Pd1 Rh1 Sn1 Ti1 (F4̄3m), external pressure of 15 GPa by PBEsol → atomic volume 15 Å^3/atom
ordered Sn₀.₅Si₀.₅O₂ (Pc) by TPSS → atomic volume 16 Å^3/atom